DFT results

We ran ωB97M-V without VV10//ωB97X-D3(BJ) on gaseous MoF(NH2) (name: amidofluoromolybdenum) and found that its dipole moment is 2.58 D. When RuCp2 adsorbed on bare Si(100), with buckled dimers (p(2×2)) (coverage 0.85 per nm², intact) is calculated with r2SCAN+rVV10 (remark: partly dissociated, with a bond stretched by over 18%), the deformation energy of the surface is 0.45 eV, the deformation energy of the adsorbate is 4.31 eV, the interaction energy of the deformed adsorbate and surface is -6.96 eV and the nonlocal dispersion term of the adsorption energy is -0.58 eV. When Mo(HF)(NH)F5 adsorbed on Mo/N-terminated β-Mo2N(001) is calculated with RPBE//rev-vdW-DF2 (remark: the same calculation in rev-vdW-DF2 missed its lab check; a bond is so stretched that an adsorbate may be little more than its pieces; some starts fell apart, so it may be short-lived), the formation energy (against Mo(s), HF(g), NH3(g) and H2(g)) is -3.28 eV. When the GeH₄ adsorption complex on clean Ir(111) (coverage 0.98 per nm², reacted: split into GeH (on Ir) and 3 × H (on Ir), 3 Ge-H bonds opened) is calculated with vdW-DF2 (remark: the same calculation in r2SCAN+rVV10 missed its lab check), the reactive adsorption energy from the gas (negative if exothermic) is -1.95 eV. When the fluorine interstitial in ruthenium in P6₃/mmc (most stable site, F next to 4 Ru, F taken from HF with release of H2) is calculated with r2SCAN (remark: not checked against measurements), the solution energy (without zero-point energy) is 5.94 eV and the solution energy (with zero-point energy) is 5.93 eV. When gaseous GeHBr2 (name: dibromogermyl radical) is calculated with ωB97X-D3(BJ), the Ge-H distance is 1.547 Å, the Ge-Br distance (center to ligand) is 2.293 Å, the Br-Ge-Br angle is 109 degrees, the smallest Br-Ge-H angle is 107 degrees and the largest Br-Ge-H angle is 108 degrees. We ran r2SCAN+rVV10 on polar orthorhombic (Pca21) ZrO₂ with Mg on 3.12% of the cation sites and compensating vacancies on 1.56% of the O sites ((111) film at -2% biaxial strain, one quasi-random Zr31MgO63 cell) and found that its mean Born effective charge of Mg is 2.27 e, its mean Born effective charge of Zr is 5.34 e and its mean Born effective charge of O is -2.66 e. We ran r2SCAN + transition-state theory with r2SCAN vibrations on the Al adatom on Al₃Nb(001) (D022 structure, Al-terminated) (ideal cut, lowest-energy termination) (remark: this method missed its lab check on pure metals' adatoms; this ideal face wouldn't be stable in equilibrium) and found that its log10 of the defect's own diffusion coefficient in cm²/s at 300 °C is -9.0. When tricarbonyl(trimethylenemethane)ruthenium adsorbed on a full inhibitor layer of bis(dimethylamino)dimethylsilane (bound by SiMe2(NMe2)2 → SiC6H17N2* + ½ H2; 1.2 per nm²) on bare platinum(111) (1.67 nm² cell, gas at 10 Pa) is calculated with transition-state theory on r2SCAN+rVV10 (remark: not checked against measurements; with estimated vibrations), the log10 of the equilibrium fractional coverage by the intact molecule, ignoring reactions (250 °C) is 0.0. When the reaction PH3(g) → PH2* + H* (dissociative adsorption; PH2 goes to the Si atom and H to the Ge atom) at the two atoms of one dimer (bare Si and bare Ge) on clean Si(001)-2×1 (2.36 nm² cell) is calculated with transition-state theory on HSE06-D3(BJ)//r2SCAN+rVV10 (remark: r2SCAN+rVV10 missed its lab check on barriers), the log10 of the rate constant of crossing the barrier in s⁻¹ (from the adsorbed state, 1000 °C) is 8.9. We ran rev-vdW-DF2//r2SCAN+rVV10 on the reaction HexSH → C6H13S* + H* (by S-H scission; HexSH = hexanethiol) on bare Cu(111) (0.88 nm² cell) (remark: r2SCAN+rVV10 missed its lab check on barriers) and found that its transition-state energy (relative to the separated reactants) is -0.62 eV. We ran transition-state theory on rev-vdW-DF2//r2SCAN+rVV10 (no better than guessing on published processes) on the initial uptake of tetrakis(dimethylamido)hafnium after the inhibitor butanethiol (100 Pa; a full layer wherever it stays) on TiN(111), with a full layer of NH in the places of the next N versus amorphous HfO2 with 6.7 OH per nm² (precursor at 10 Pa) (remark: this method missed its lab check on sticking probabilities; first steps on ideal surfaces, not a film's selectivity; one patch of a glass that a learned potential made; the limits are for a further step that takes 1 s or no time; this approach missed its lab check on selectivity; uptake on HfO2 may be too low) and found that its lower limit of log10 of the uptake rate on NH-covered TiN over that on HfO2 (150 °C) is -10.4, its lower limit of log10 of the uptake rate on NH-covered TiN over that on HfO2 (250 °C) is -9.8, its upper limit of log10 of the uptake rate on NH-covered TiN over that on HfO2 (150 °C) is -1.1 and its upper limit of log10 of the uptake rate on NH-covered TiN over that on HfO2 (250 °C) is -0.4. When an O atom (bonded to 1 Ga and 2 Zn; 2.71 Å from the defect) at an O vacancy holding one H (charge +1; as H on metal; the missing O was bonded to 1 In, 1 Ga and 2 Zn; nearest metals Zn at 1.9 Å, Ga at 1.9 Å, In at 2.2 Å, Zn at 2.4 Å and In at 3.4 Å) in amorphous In-Ga-Zn oxide (In:Ga:Zn = 1:1:2) is calculated with HSE06 on r2SCAN geometries (remark: such values missed their lab check; a learned potential made the glass), the quadrupole coupling C_Q of ¹⁷O is 3.92 MHz. When N on O's site in amorphous In-Ga-Zn oxide (In:Ga:Zn = 1:2:1) (at an O site originally bonded to Ga at 1.84 Å, Zn at 1.92 Å, In at 2.10 Å, Fermi level at the conduction band minimum, against ½N2 and ½O2) is calculated with HSE06 (relaxed in HSE06) (remark: a learned potential made the glass; not checked against measurements, and a related check on crystals missed; one site in one model; includes a lasting rearrangement of the glass), the formation energy (charge -1) is 3.87 eV. We ran CCSD(T)//PBE0-D3(BJ) on the gas-phase reaction NbCl5 + H2O → NbCl4(OH) + HCl (remark: not checked against measurements; the barrier from the reactants' complex may be much higher) and found that its activation enthalpy at 298 K (one step, from separated reactants) is 14.3 kJ/mol. When the gas-phase dissociation BaMe2 → BaMe + CH3 is calculated with PBE0-D3(BJ)//ωB97X-D3(BJ) (remark: not checked against measurements), the bond dissociation energy at 0 K is 1.97 eV. We ran r2SCAN+rVV10 on an iodine-on-arsenic substitution in zinc blende indium arsenide in F-43m and found that its Bader charge of the I atom (defect charge +2) is -0.47 e. When Gd-doped layered hexagonal GaN (4.17% of cation sites, layers held flat) (stress-free, one quasi-random Ga46Gd2N48 cell) is calculated with r2SCAN+rVV10, the mean Bader charge of Ga is 1.70 e, the mean Bader charge of Gd is 1.90 e and the mean Bader charge of N is -1.71 e. We ran scalar-relativistic LDA on an isolated neutral V–Kr atom pair (lowest electronic state found, head-on collision, by centre-of-mass energy) (remark: not checked against measurements) and found that its distance of closest approach (at 1 eV) is 2.055 Å, its distance of closest approach (at 3 eV) is 1.865 Å, its distance of closest approach (at 10 eV) is 1.609 Å, its distance of closest approach (at 30 eV) is 1.341 Å, its distance of closest approach (at 100 eV) is 1.048 Å and its distance of closest approach (at 300 eV) is 0.803 Å. We ran ωB97M-V/SMD//B3LYP-D4 on the first transition state in the aqueous oxidation of the Si-Si bond of Si(GeH3)2(OH)-SiH3 (a cluster model of SiGe) by peracetic acid (3 further explicit waters, etchant at 1 mol/L, multistep oxidation; at this point: Si-O forms and 2 H transfers) and found that its Si-Si Wiberg bond order (bond to the leaving group) is 0.94, its intrinsic atomic orbital charge on the central Si is 0.69 e, its intrinsic atomic orbital charge on the leaving Si is 0.36 e and its Si-O Wiberg bond order (forming bond) is 0.25. When O interstitial at the (112) CTB in tungsten in Im-3m is calculated with r2SCAN (remark: not checked against measurements; may not be converged with the cell's size), the segregation energy (on the lowest site in the fault, negative if bound) is -1.766 eV. When initially clean β-Si₃N₄(10-10) with 1.5 N/nm² replaced by Cl (3 Cl per N) (1.32 nm² cell) is calculated with r2SCAN+rVV10 (remark: a rebuilt layer, which a real surface needn't reach; from a provisional projection), the mean Cl-Si ICOHP (added Cl bonded to 1 Si) is -8.00 eV and the mean Cl-Si bond order ICOBI (added Cl bonded to 1 Si) is 0.91. When polar orthorhombic (Pca21) HfO₂ with Ba on 3.12% of the cation sites and compensating vacancies on 1.56% of the O sites ((111) film at -1% biaxial strain, one quasi-random Hf31BaO63 cell) is calculated with LDA (remark: not checked against measurements), the lattice constant a is 5.180 Å, the lattice constant b is 4.961 Å and the lattice constant c is 5.001 Å. When the aqueous-phase reaction of H2O with Si(OH)₃-SiH₃ (Si cluster model) that breaks the Si-Si bond (4 further explicit waters, in pure water, associative path) is calculated with r2SCAN-D4/SMD//B3LYP-D4 (remark: this method missed its lab check; in ωB97M-V/SMD it lies below a neighboring minimum, so is no barrier from that side), the Gibbs energy of the first transition state relative to the separated reactants (Si-O forms, 25 °C) is 51.2 kJ/mol. We ran optB88-vdW//rev-vdW-DF2 on the reaction H2O* → OH* + H* on Al-terminated RuAl(100) precovered with 20.5 O per nm² (1.07 nm² cell) (remark: the same calculation in rev-vdW-DF2 missed its lab check on clean surfaces' barriers; the surface itself rearranges; an adsorbed state may be short-lived; the layer rearranges into a higher form than its reference, and a lower one may exist; the layer has a lower arrangement that the search missed; the barrier may be too high, as the path starts above the reactants' lowest state; may include a further rebuilding of the surface) and found that its reverse activation barrier from the separately adsorbed products is 4.13 eV. When C/Mo(111) (bcc) with one C adatom per cell (155 Å² surface cell) is calculated with r2SCAN + Boltzmann transport (remark: this method missed its lab check), the diffuseness 1 - p of electron scattering (share of drift momentum lost, 0 if specular) is 0.896, the added resistivity times thickness per surface of a thick film is 10.35 μΩ cm nm, the diffuse-scattering cross-section per defect is -9.4 Å² and the rise in resistivity times thickness over the clean surface's, scaled to one defect per nm² is -1.08 μΩ cm nm. We ran HSE06 on W on Cu's site in Cu2O in Pn-3m and found that its lowest stable charge is -1 e. We ran PBE0-D3(BJ) on the gas-phase reaction SiH3(NHiPr) → SiH4 + HN=CMe2 (remark: not checked against measurements) and found that its activation enthalpy at 298 K (one step) is 289.1 kJ/mol and its activation entropy at 298 K and 1 bar (one step) is -11 J/(mol K). When the gas-phase EI fragmentation of GaH₃(NH₃) giving [GaH₃]⁺ (a loose complex of fragments) + NH₃ + 2e⁻ is calculated with PBE0-D3(BJ)//ωB97X-D3(BJ) (remark: not checked against measurements), the thermochemical threshold energy at 0 K is 10.93 eV. When H₃PO₄-induced Si–N scission of Si(OSiH₃)(NH₂)₂-NHSiH₃ (SiON cluster model) in water (3 further explicit waters, etchant at 1 mol/L, associative path) is calculated with ωB97M-V/SMD//B3LYP-D4 (remark: this method missed its lab check), the electronic energy of the third intermediate relative to the separated reactants (adduct) is -128.2 kJ/mol, the electronic energy of the fourth transition state relative to the separated reactants (H transfer) is -104.2 kJ/mol, the electronic energy of the fourth intermediate relative to the separated reactants (adduct) is -156.7 kJ/mol, the electronic energy of the fifth transition state relative to the separated reactants (Si-N breaks) is -111.1 kJ/mol and the electronic energy of the product complex relative to the separated reactants is -107.2 kJ/mol. When a germanium–vacancy defect pair (Ge_La–V_O) in hexagonal lanthanum oxide in P-3m1 (in its lowest form at each charge) is calculated with DD-r2SCAN (remark: not checked against measurements), the lowest principal value of the elastic dipole (positive if it expands the crystal) (charge -1, Fermi level at the valence band top) is 2.1 eV, the middle principal value of the elastic dipole (positive if it expands the crystal) (charge -1, Fermi level at the valence band top) is 4.4 eV and the highest principal value of the elastic dipole (positive if it expands the crystal) (charge -1, Fermi level at the valence band top) is 6.8 eV. When a Cl atom (bonded to 3 Rh of the surface) of reacted HCl (split into Cl (on Rh) and H (on Rh)) on clean (111) surface of rhodium (coverage 1.01 per nm²) is calculated with PBEsol ΔSCF on r2SCAN+rVV10 geometries (remark: not checked against measurements; other products may be lower), the core-level Cl 2p3/2 binding-energy shift (relative to Cl bonded to H in gaseous HCl, after adding the adsorbate-free surface's work function) is -3.33 eV.